Computed values

Formula  Space group  Case  Theory  Specific surface energy [J m⁻²]
ZrTa2C3  Pmmn  (010) slab, 6.8 Å thick film  MACE-MPA-0 (machine-learned potential)  2.0